{"compound": "HfO2(-111) (monoclinic, clean surface)", "system": "surface O atom (bonded to 3 Hf, and to Si of the adsorbate; 0.5 Å below the adsorbate-free surface's top heavy atom) beside intact adsorbed Si(OEt)4, surface coverage 0.76 nm⁻²", "method": "r2SCAN+rVV10", "shortest bond length O-Hf [Å]": 2.26, "longest bond length O-Hf [Å]": 2.31, "bond length O-Si (to the adsorbate) [Å]": 1.74}